crystal	space group	system	method	remark	result
polar orthorhombic hafnia	-	Au diffusing interstitially, q = +3	CCSD(T) embedded in RPA+	In earlier runs, with structures that HSE06 relaxed itself, its barrier was 2.27 eV, so r2SCAN's may not suit this or the later methods; this method missed its lab check	E_mig for diffusion along [0 0 1] 2.05 eV
zinc-blende ZnTe	-	Co diffusing interstitially, q = +1, unpaired electrons: 2	RPA+ on r2SCAN's orbitals	The search reached its limit of time before it had tried every likely hop, so a lower path is likelier than usual; this method missed its lab check	energy barrier for migration in three dimensions 0.32 eV
bulk 2H-tungsten diselenide	-	Zr diffusing interstitially, q = +2, unpaired electrons: 2	r²SCAN	r2SCAN's barrier changed by -0.15 eV from the smaller supercell to the larger, so it may not be converged in the cell's size	migration barrier in the (0 0 1) plane 0.98 eV; upper bound on the 3D migration barrier 3.76 eV
Al2O3	R-3c	Zn migration by the interstitial mechanism, corundum, charge +2	r²SCAN	-	3D migration energy barrier Em 2.22 eV
zinc-blende boron nitride	-	Fe diffusing interstitially, q = 0, unpaired electrons: 2	r²SCAN	this method missed its lab check	energy barrier for migration in three dimensions 1.19 eV
Sr2MgS3	Pnma	Mg migration by the vacancy mechanism, charge: 2, path: the easiest	r2SCAN on a learned potential's paths	-	barrier height for migration 1.84 eV
zinc-blende ZnS	-	Hf diffusing interstitially, q = +2	r²SCAN	-	3D migration energy barrier Em 0.76 eV
garnet YAG	-	Br diffusing interstitially, q = +1	r²SCAN	-	3D migration energy barrier Em 1.01 eV
BAs	F-43m	Ga migration by the vacancy mechanism, zinc-blende, on B's site, paired with a vacancy of B, charge -3	HSE	The r2SCAN search in 216 sites also met a path whose top is at only about 3.4 eV	3D migration energy barrier Em 3.94 eV; max. ETS over solute jumps 1.74 eV
Ge	Fd-3m	Mo migration by the interstitial mechanism, diamond-cubic, charge +1, unpaired electrons: 1	HSE	The search reached its limit of time before it had tried every likely hop, so a lower path is likelier than usual; The program warned of excitonic_instability at the lowest form or on the highest hop, so an electronic state may not be the lowest; If the spin changes on the way, to 3 unpaired electrons, the barrier in r2SCAN could be as low as 0.68 eV; If the spin changes on the way, to 5 unpaired electrons, the barrier in r2SCAN in the smaller cell could be as low as 0.83 eV	3D migration energy barrier Em 1.11 eV
rhombohedral lithium tantalate	-	C diffusing interstitially, q = +4	r²SCAN	In r2SCAN a form with the displaced host atom further from the guest, or the host further rearranged, lies up to 0.2 eV below the lowest compact form	3D migration energy barrier Em 1.64 eV
rutile germania	-	diffusion of Ge-site Al via Ge vacancies, q = -5	HSE	The guest and the vacancy have formal charges of one sign, so they may repel, and be kept together only by the definition	migration barrier height along [1 -1 0] 2.62 eV; max. ETS over solute jumps 1.98 eV